Calculated properties

r2SCAN predicts that V₄WRh (space group C2/m, no. 12) has a free-carrier plasma frequency of 4.62 eV, a r.m.s. Fermi speed of 4.45 ×10⁵ m/s, a ρ0λ product of 11.7 ×10⁻¹⁶ Ω m², a minimum unscreened plasma frequency of 4.28 eV, a plasma frequency along the direction where it is highest of 4.82 eV and a figure of merit ρλ along the optimal transport axis of 10.8 ×10⁻¹⁶ Ω m².
r2SCAN gives Ti₆Fe₅Rh (space group Cmmm, no. 65) a free-carrier plasma frequency of 3.77 eV, a r.m.s. Fermi speed of 4.10 ×10⁵ m/s, a ρ0λ product of 15.5 ×10⁻¹⁶ Ω m², a minimum unscreened plasma frequency of 3.68 eV, a plasma frequency along the direction where it is highest of 3.89 eV and a figure of merit ρλ along the optimal transport axis of 14.5 ×10⁻¹⁶ Ω m².
r2SCAN gives La₂Rh₆As₃ (space group P-62m, no. 189) a free-carrier plasma frequency of 1.39 eV, a r.m.s. Fermi speed of 1.36 ×10⁵ m/s, a ρ0λ product of 46.1 ×10⁻¹⁶ Ω m², a minimum unscreened plasma frequency of 0.96 eV, a plasma frequency along the direction where it is highest of 2.00 eV and a figure of merit ρλ along the optimal transport axis of 25.1 ×10⁻¹⁶ Ω m².
r2SCAN predicts that Ca2YPt2 (space group P4/mbm) has a free-carrier plasma frequency of 2.85 eV, a r.m.s. Fermi speed of 3.17 ×10⁵ m/s, a ρ0λ product of 21.0 ×10⁻¹⁶ Ω m², a minimum unscreened plasma frequency of 2.51 eV, a plasma frequency along the direction where it is highest of 3.43 eV and a figure of merit ρλ along the optimal transport axis of 15.3 ×10⁻¹⁶ Ω m².
r2SCAN gives SrYSi₂ (space group Amm2, no. 38) a free-carrier plasma frequency of 2.28 eV, a r.m.s. Fermi speed of 3.31 ×10⁵ m/s, a ρ0λ product of 35.6 ×10⁻¹⁶ Ω m², a minimum unscreened plasma frequency of 1.04 eV, a plasma frequency along the direction where it is highest of 3.64 eV and a figure of merit ρλ along the optimal transport axis of 14.9 ×10⁻¹⁶ Ω m².
r²SCAN+rVV10 predicts that SrPdSb (space group I41md) has a free-carrier plasma frequency of 3.74 eV, a r.m.s. Fermi speed of 6.19 ×10⁵ m/s, a ρ0λ product of 22.1 ×10⁻¹⁶ Ω m², a minimum unscreened plasma frequency of 3.44 eV, a plasma frequency along the direction where it is highest of 3.88 eV and a figure of merit ρλ along the optimal transport axis of 20.1 ×10⁻¹⁶ Ω m².
r2SCAN gives HfWGa (space group Pmmn) a free-carrier plasma frequency of 4.49 eV, a r.m.s. Fermi speed of 6.03 ×10⁵ m/s, a ρ0λ product of 15.2 ×10⁻¹⁶ Ω m², a minimum unscreened plasma frequency of 3.43 eV, a plasma frequency along the direction where it is highest of 5.35 eV and a figure of merit ρλ along the optimal transport axis of 10.9 ×10⁻¹⁶ Ω m².
r2SCAN gives La6CoRh (space group R-3) a free-carrier plasma frequency of 2.48 eV, a r.m.s. Fermi speed of 2.97 ×10⁵ m/s, a ρ0λ product of 25.2 ×10⁻¹⁶ Ω m², a minimum unscreened plasma frequency of 2.47 eV, a plasma frequency along the direction where it is highest of 2.50 eV and a figure of merit ρλ along the optimal transport axis of 24.9 ×10⁻¹⁶ Ω m².